Simulation summary

| formula | space group | method | result |
|---|---|---|---|
| K2 O6 Pu1 Tm1 | Fm-3m | r2SCAN | m_e* 12.00 m_0 |
| Ba2 Np1 O6 Tl1 | C2/m | r2SCAN | CB1–CB2 separation 0.73 eV; m_h* 2.4 m_0; valence-band density-of-states effective mass 4.1 m_0; effective density of states for holes at T = 300 K 2.1e+20 cm⁻³; energy separation between the two highest valence bands 0.77 eV |
| Ca8 Cu1 Ga2 | C2/m | r2SCAN | n(Cu 3d) per atom summed over filled states 9.9; normalized first moment of the occupied Cu 3d projected density of states about E_F -2.64 eV; n(Ga 4s) per atom summed over filled states 1.7; normalized first moment of the occupied Ga 4s projected density of states about E_F -5.68 eV; n(Ga 4p) per atom summed over filled states 3.8; normalized first moment of the occupied Ga 4p projected density of states about E_F -1.07 eV |
| NaCmMo2O8 | I-4 | r2SCAN | ΔE_f -2.57 eV per atom |
| Mo2 Nb1 V1 | Pmma | r2SCAN | average Bader volume per Nb atom 14.8 Å^3; average Bader volume per V atom 11.1 Å^3; average Bader volume per Mo atom 18.1 Å^3 |
| Ag8 Ba3 | Immm | r2SCAN | ΔE_f -0.22 eV per atom |
| Cl2 S1 Sn2 | P21/m | HSE06 | calculated smallest direct band-gap energy E_g,dir 2.32 eV; calculated E_gap with SO coupling 2.05 eV; calculated lowest direct bandgap including spin-orbit interaction 2.29 eV |
| wolframite-type MnReO4 | - | HSE06 | calculated bandgap energy 1.51 eV |
| La5 Ni2 Te1 | I4/mcm | r2SCAN | real part of the dielectric function at 633 nm -1.2; optical dielectric constant (imaginary part, 633 nm) 15 |
| Al3 Ca1 O7 Y1 | P21 | r2SCAN | B/G ratio 2.21; speed of sound (longitudinal) 7.40 km s⁻¹; transverse wave speed c_T 3.93 km s⁻¹; average elastic wave velocity v_m 4.39 km s⁻¹; Debye temperature 565 K; κ_min 1.6 W m⁻¹ K⁻¹ |
| Cl8 Co2 Cs3 | R-3m | r2SCAN+U+rVV10 | n(Cs 5p) per atom summed over filled states 6.0; normalized first moment of the occupied Cs 5p projected density of states about E_F -6.51 eV; n(Co 3d) per atom summed over filled states 7.1; normalized first moment of the occupied Co 3d projected density of states about E_F -3.76 eV; n(Cl 3p) per atom summed over filled states 5.6; normalized first moment of the occupied Cl 3p projected density of states about E_F -1.84 eV |
| N2 Se1 Zr2 | P-3m1 | r2SCAN | mean atoms-in-molecules (AIM) charge on Zr 2.31 e; mean atoms-in-molecules (AIM) charge on N -1.69 e; mean atoms-in-molecules (AIM) charge on Se -1.22 e |
| Bi2 Ca1 P2 Pt7 | I4/mmm | r2SCAN | ΔE_f -0.58 eV per atom |
| Ag1 Al4 Ca2 Zn3 | P-4m2 | r2SCAN | B_0 66 GPa |
| Ca4 K2 O16 Si4 U1 | P-1 | r2SCAN | elastic tensor component C44 43.2 GPa; elastic tensor component C55 20.9 GPa; elastic tensor component C66 46.9 GPa; elastic tensor component C14 -6.5 GPa; elastic tensor component C15 -0.2 GPa; elastic tensor component C16 -6.1 GPa |
| Ca1 La4 Y5 | C2/m | r2SCAN | mean atomic volume 36.0 Å^3/atom |
| ordered Hf0.5Ti0.5NiCuAl | P-4m2 | r2SCAN | V_zz(Cu) -0.35 ×10²¹ V/m²; EFG asymmetry (Cu) 0.97; Cu quadrupolar coupling constant C_Q (absolute value) 1.85 MHz; Cu NQR frequency ν_NQR (highest line) 1.06 MHz |
| Au1 Cl4 Rb5 | I4/mmm | r2SCAN+rVV10 | conduction-band density-of-states effective mass 1.5 m_0; effective density of states at the conduction band edge at 300 K 4.6e+19 cm⁻³; CB1–CB2 separation 1.03 eV; m_h* 1.1 m_0; valence-band density-of-states effective mass 2.9 m_0; effective density of states for holes at T = 300 K 1.2e+20 cm⁻³ |
| Ca2 Rb2 Se6 U1 | C2/m | r2SCAN+rVV10 | band center ε_4p − E_VBM of occupied Se states -1.27 eV |
| As4 Ni2 Pd2 Ti2 Zr1 | Pm | r2SCAN | elastic tensor component C44 62.9 GPa; elastic tensor component C55 60.0 GPa; elastic tensor component C66 76.9 GPa; elastic tensor component C15 -3.1 GPa; elastic tensor component C25 4.8 GPa; elastic tensor component C35 -8.8 GPa |
| HfZrCu2Ga2 | P-6m2 | r2SCAN | B_0 136 GPa |
| Pd1 Se2 Zr1 | P21/c | r2SCAN+rVV10 | mean atomic volume 23.4 Å^3/atom |
| Mo3AuN | Pm-3m | r2SCAN | position of the reflectivity dip 460 nm; R_min at the reflectivity dip 55 % |
| Fe1 Ir5 W4 | P4/mmm | r2SCAN | average Bader volume per W atom 13.0 Å^3; average Bader volume per Fe atom 9.6 Å^3; average Bader volume per Ir atom 16.8 Å^3 |